hexagonal YTlSSe (#187) (uniaxial [0001] strain of -3.6%) was studied in HSE06 (remark: without LO-TO splitting), where its top optical phonon equals 283 cm⁻¹.
Within PET-OMAD-S (machine-learned potential), Ba2TiPtO6 (Fm-3m) (remark: without LO-TO splitting) is found to have a top optical phonon of 730 cm⁻¹.